Compound & Space group & Method & Compression modulus [GPa] \\
\hline
CrGeO4 & I41md & r2SCAN & 260 \\